Calculated properties

an N vacancy in a stack of amorphous HfO2 between TiN(111) electrodes with 5.2 more O per nm² (3.6 Å inside the electrode from interface 1, at a site bonded to 6 Ti, 8.6×10¹³ per cm²) was studied in DFT-r2SCAN (remark: one site in one model), where its shortest Ti-Ti distance across the vacancy equals 3.08 Å.